hexagonal ZrVZn4 (P6_3mc), (20-23) surface plane / DFT-r2SCAN / γ_surf: 1.84 J/m²
rhombohedral Ba15LaAcSn15O48 (R3m) / B3LYP / calculated density: 6.95 g/cm^3 / decomposition energy (negative if stable): 35 meV per atom
tetragonal BiCu2O4 (I4_1/a) / r2SCAN+U+rVV10 / largest local moment: 0.63 μB
cubic Na3BiO3 (I-43m), (1 0 0) surface plane / DFT-r2SCAN / γ_surf: 0.29 J/m²
orthorhombic InBrCl2 (Fddd), (1 1 1) surface plane / r2SCAN+rVV10 / IE (semilocal DFT): 8.29 eV / semi-local DFT electron affinity (EA): 4.76 eV
CsTa8Te12 (P-1) / r2SCAN+rVV10 / calculated density: 8.23 g/cm^3 / decomposition energy (negative if stable): 5 meV per atom / atomization energy per atom: 5.13 eV atom⁻¹ / DOS at the Fermi level: 0.35 per eV per atom
NaFeO2 (Pmmn) / r2SCAN+U+rVV10 / theoretical minimum direct band gap: 2.16 eV
Au4Hf3O8 (R-3m) / DFT-r2SCAN / calculated density: 10.66 g/cm^3 / decomposition energy (negative if stable): 204 meV per atom / atomization energy per atom: 5.81 eV atom⁻¹
tetragonal Mg12AsTe10Br (P-42m) / derived from HSE06, and from the study of doping limits (r2SCAN+rVV10, against HSE06's band edges) / Fermi energy range ΔE_F between the two doping limits: 0.53 eV
tetragonal Ba27O26(O2) (I4/mmm) / DFT-r2SCAN / calculated density: 5.95 g/cm^3 / decomposition energy (negative if stable): 5 meV per atom / atomization energy per atom: 5.16 eV atom⁻¹
monoclinic Ti7Rh10Ga3 (C2/m) / DFT-r2SCAN / B_0: 207 GPa
rhombohedral Y2BiSb (R-3m) / DFT-r2SCAN / heat of formation: -1.26 eV atom⁻¹
Lu2NiSb2 (P-4m2) / DFT-r2SCAN / shear modulus G: 50 GPa / Young's modulus E: 124 GPa
triclinic Rb4Nb4SbO6(B2O5)3(BO3) (P1) / DFT-r2SCAN / theoretical bandgap energy: 3.67 eV
SbO(AsO4) (P4/n), (001) surface / HSE06, as a correction to r2SCAN+rVV10 / HSE06 ionisation potential (IP): 9.40 eV / EA (HSE06, most stable surface): 5.86 eV
Cs2GaAlTi2O8 (P21), (100) surface / DFT-r2SCAN / VBM depth below vacuum: 5.75 eV
Pt9As8 (Fm-3m), (331) surface / r2SCAN+rVV10 / vacuum work function: 5.05 eV
SrZr2N3 (P63mc) / DFT-r2SCAN (remark: the magnetic order is undecided) / largest local moment: 0.15 μB / net magnetization: 0.07 T / Fermi-level spin polarization magnitude: 1 %
triclinic Gd8Lu4Al17Si3O45N3 (P1) / r2SCAN+U ΔSCF, scaled to measurement / estimated E_abs (Ce³⁺, lowest 4f→5d): 2.29 eV
triclinic W5TcAs12 (P-1) / DFT-r2SCAN / heat of formation: -0.08 eV atom⁻¹
trigonal BiPd3Te3 (P3m1) / r2SCAN+rVV10 / volume: 23.1 A^3/atom
hexagonal Zr5CSb3 (P6_3/mcm) / DFT-r2SCAN / B_0: 123 GPa
tetragonal Li7TlAg32F40 (P4) / DFT-r2SCAN / heat of formation: -1.51 eV atom⁻¹
monoclinic SrCaMgTeO6 (Pc), (1 1 -1) surface plane / DFT-r2SCAN / γ_surf: 1.42 J/m²
rhombohedral Th3CO4 (R-3m) / DD-RSH-CAM with spin-orbit coupling / theoretical DD-RSH-CAM E_g(min. direct) − E_g(fundamental): 0.00 eV
triclinic Ca2Dy15I16Cl31 (P1) / DFT-HSE06 (remark: 4f levels left out) / theoretical bandgap energy: 1.15 eV
monoclinic SrLaGaSnO6 (P2_1) / DFT-r2SCAN / shear modulus G: 82 GPa / Young's modulus E: 211 GPa
SrPd2Sn (P63/mmc) / DFT-r2SCAN / heat of formation: -0.73 eV atom⁻¹
trigonal PdAg4Au7 (P-3m1) / DFT-r2SCAN / theoretical bandgap energy: 0.00 eV
Cu2CdSiTe2S2 (C2) / the study of doping limits (r2SCAN, against HSE06's band edges) / n-type doping limit below the conduction band minimum: 1.00 eV / p-type pinning energy relative to the VBM: -0.12 eV
cubic RbNbO3 / DFT-r2SCAN / magnetic moment per atom: 0.00 μB/atom
rhombohedral Sc2CBi (R-3m) / DFT-r2SCAN / calculated density: 6.84 g/cm^3 / decomposition energy (negative if stable): 10 meV per atom / atomization energy per atom: 5.25 eV atom⁻¹ / DOS at the Fermi level: 0.28 per eV per atom